Simulation summary

We ran DFT-r2SCAN on an H atom (no metal; nearest O at 2.59 and 3.43 Å; H at 0.747 Å) at an O vacancy holding two H (charge +1; as H2; the missing O was bonded to 1 Ga and 2 Zn; nearest metals Ga at 1.8 Å, Zn at 2.6 Å, Zn at 2.8 Å, In at 3.1 Å and Ga at 3.7 Å) in reduced-density amorphous InGaZnO₄ (ρ = 4.75 g cm⁻³) (remark: not checked against measurements; a learned potential made the glass; the structure isn't a minimum in HSE06; this form is never the stable one in HSE06) and found that its isotropic ¹H hyperfine coupling is 3.7 MHz, its principal ¹H hyperfine value (smallest in size) is 2.3 MHz, its principal ¹H hyperfine value (middle in size) is 2.8 MHz and its principal ¹H hyperfine value (largest in size) is 6.0 MHz.